Q: What does harmonic transition-state theory on rev-vdW-DF2 give for the reaction Ir(CH2CHCHCH2)(Cp)* + O* → Ir(CH2CHCCH2)(Cp)* + OH* on Ir(211) (remark: this method missed its lab check on barriers; the barrier may be far too high, as the path may not begin at the reactant's lowest pose)?
A: The log10 of the forward rate constant in s⁻¹ (200 °C, per site at unit coverages) is -4.0, the log10 of the forward rate constant in s⁻¹ (300 °C, per site at unit coverages) is -1.1, the log10 of the forward rate constant in s⁻¹ (400 °C, per site at unit coverages) is 1.0 and the log10 of the backward rate constant in s⁻¹ (300 °C, per site at unit coverages) is -9.6.

Q: What does harmonic transition-state theory on rev-vdW-DF2 give for scission of surface-bound CH₃C into surface-bound CH₃ and a carbon adatom on the Co/Si termination of CoSi₂(110) (remark: this method missed its lab check on barriers)?
A: The log10 of the forward rate constant in s⁻¹ (200 °C) is -7.9, the log10 of the forward rate constant in s⁻¹ (300 °C) is -4.2, the log10 of the forward rate constant in s⁻¹ (400 °C) is -1.7 and the log10 of the backward rate constant in s⁻¹ (300 °C, per site at unit coverages) is 2.5.